Calculated properties

phosphoryl nitride (PON) (I4₁/a) by r2SCAN meta-GGA → bulk modulus B 17 GPa; vs observed: PON (cristobalite-type, I-42d): bulk modulus = 83 GPa (298 K, nonhydrostatic compression, Birch-Murnaghan fit spanning a subtle transition at 12-20 GPa, synchrotron X-ray diffraction)
ordered ScCd₀.₅Zn₀.₅(110) surface (Fm3̄m) by r2SCAN meta-GGA → surface energy σ 1.33 J m⁻²
HfSnCl₆ (R3̄) by r2SCAN+rVV10 → magnetization M 0.00 Bohr magnetons per atom
ZnBe2Te3 (I-4m2), temperature: 300, grain: 20 by Boltzmann equation in r2SCAN → average lattice thermal conductivity at 300 K from the Boltzmann transport equation with r2SCAN 20.48 W m⁻¹ K⁻¹, 300 K lattice thermal conductivity (LTC) in the lowest-κ direction from r2SCAN Boltzmann transport calculations 14.52 W m⁻¹ K⁻¹, κL anisotropy (max/min) at 300 K from the r²SCAN phonon BTE 1.62, ⟨Γ/ω⟩ (phonon BTE, r2SCAN, 300 K) 0.54 %, fraction of the phonon thermal conductivity carried by interband tunneling at 300 K (r2SCAN BTE) 0.35 %, isotropically averaged lattice contribution to the thermal conductivity for a crystallite size of 20 nm at 300 K (DFT, r2SCAN) 3.9 W m⁻¹ K⁻¹
TiBeGe (P6₃/mmc) by r2SCAN meta-GGA → line resistivity at 8 nm linewidth and 300 K (square cross-section, r2SCAN) 45.2 uOhm cm
InGa (P4/mmm), (100) surface by DFT (PBEsol) → work function φ 4.08 eV
LiMnAu₆ (Fm3̄m) by r2SCAN meta-GGA → bulk modulus B 126 GPa
LaAuO₂ (R3̄m) by G0W0 with the Bethe-Salpeter equation (from r2SCAN) (remark: estimated for the indirect exciton, with the direct one at 3.82 eV) → computed optical energy gap from BSE on top of G0W0 3.72 eV
Tl₂SiTe₃ (P2₁/c), temperature: 300 by r2SCAN+rVV10 → κL along c at 300 K (r2SCAN-BTE) 0.29 W m⁻¹ K⁻¹
Ti₂Ag₅B₂ (P3̄m1) by r2SCAN meta-GGA → heat of formation -0.34 eV per atom
BaCaSi (Pnma) by r2SCAN meta-GGA → heat of formation -0.54 eV per atom
FeNiBe₂ (P4/mmm) by phonons alone in PBEsol, with the spins held in order, at 300 K → intrinsic (phonon-limited) resistivity ρ at 300 K 9.78 uOhm cm, mean free path of conduction electrons at 300 K limited by lattice vibrations alone 18.8 nm
GdLu₃O₆ (Ia3̄) by r2SCAN meta-GGA → crystallographic density Dx 9.01 g/cc, decomposition energy ΔEd (compound minus competing phases) 10 meV atom⁻¹, cohesive energy Ec 7.22 eV per atom
WOs(011) surface (Pmma) by r2SCAN meta-GGA → surface energy σ 2.93 J m⁻²
ScTi₂N₂ (P3̄m1) by r2SCAN+D4 → largest atom-resolved magnetic moment 0.29 μB, μ0M 0.00 T, absolute value of the spin polarization at EF 0.00 %, magnetic energy difference ΔE = E_other − EFM (lowest-energy other order) -7 meV per magnetic atom
RhSn₃ (Cmce) by r2SCAN meta-GGA → electron-phonon resistivity at 300 K along the direction of highest conductivity 22.42 uOhm cm, maximum-to-minimum directional resistivity ratio 3.50, phonon contribution to the resistivity at 77 K (Ziman formula, r2SCAN meta-GGA) 6.02 uOhm cm, temperature coefficient of the phonon-limited resistivity at 300 K in r2SCAN 0.346 % per K, Drude mean free time of electrons at 300 K from the r2SCAN functional 11.2 fs, plasma energy ħω_p (r2SCAN) 3.82 eV